Computed values

compound; space group; method; onset of strong absorption (10 per μm) [eV]; reflectance at 589 nm [%]; refractive index at 589 nm; extinction coefficient at 589 nm; refractive index at 193 nm; extinction coefficient at 193 nm
BNH5Cl; Cmc21; r2SCAN+D3(BJ); 7.193; 6.165; 1.661; 0.000; 1.958; 0.002